| formula | system | theory | remark | shortest In–O bond [Å] | maximum In–O bond length [Å] |
|---|---|---|---|---|---|
| hydroxylated cubic bixbyite In2O3(111) (3.4 bridging OH/nm²) | surface In atom (bonded to 6 O; 1.7 Å below the adsorbate-free surface's top heavy atom) beside reacted acetylacetone (enol) (split into C5H7O2 (on In) and H (on O)), areal coverage of 0.56 per square nanometer | r2SCAN+rVV10 | other products may be lower | 2.12 | 2.26 |